DFT results

| formula | space group | case | theory | remark | result | observed |
|---|---|---|---|---|---|---|
| ordered GaTe0.5Se0.5 | - | two-dimensional crystal | DFT-LDA | doubtful: it includes the strain energy of another functional's geometry | ΔE_mix vs. isostructural 2D GaSe and 2D GaTe 8.927 meV/atom | - |
| Sn3CuAu2 | Cmc2_1 | - | PET-OMat-S (machine-learned potential) | - | modulus of rigidity (Hill average) 24.65 GPa; Young's modulus (Voigt–Reuss–Hill average) 66.41 GPa; Poisson's ratio νH in the Hill approximation 0.347 | - |
| NiW2Fe2 | Cmmm | - | DFT (PBEsol) | - | N(E) within ~0.4 eV of EF 1.017 states/eV per atom | - |
| rutile TiO2 | P42/mnm | (001) surface, 8.8 Å film | PBE+U | - | calculated VBM–CBM gap 2.89 eV | bulk TiO2 (rutile, P42/mnm): band gap 3.0 eV (direct) |
| Y | - | (0001) film, about 11 Å thick, with La for the outermost Y | DFT (PBEsol) | - | work function Φ 3.20 eV | - |
| MoAsF | R3m | two-dimensional crystal, 1-layer slab | DFT-LDA | doubtful | electron affinity χ 4.82 eV | - |
| γ-Si3N4 | Fd-3m | - | DFT (PBEsol) | - | D_calc 4.009 g/cc; mean nearest-neighbour (NN) spacing 1.807 Å; cell parameter a 7.746 Å; average nearest-neighbor distance around Si (CN = 4) 1.846 Å | density 4.03 g/cm³ (γ, spinel), a = 7.738 Å (γ, spinel) |
| NbTa2V3C6 | P-6 | - | PET-OMAD-S (machine-learned potential) | - | K0 258 GPa | - |
| ZrTiSe3Te | Pm | - | r²SCAN+rVV10 | - | N(E) within ~0.4 eV of EF 0.272 states/eV per atom | - |
| InSbTe3 | - | two-dimensional crystal | HSE06 hybrid DFT | - | calculated VBM–CBM gap 0.66 eV | - |
| Ge6SiC | P3m1 | - | r2SCAN meta-GGA | - | N(E) within ~0.4 eV of EF 0.084 states/eV per atom | - |
| ordered Sn0.25Ge0.5Si0.25O2 | C2/m | chlorine incorporated on the oxygen sublattice (next to 2 Ge and 1 Si), with 12.5% chlorine | DFT (PBEsol) | - | calculated widest band gap in the vicinity of the Fermi level 0.717 eV; calculated energy gap between occupied and unoccupied states 0.000 eV | - |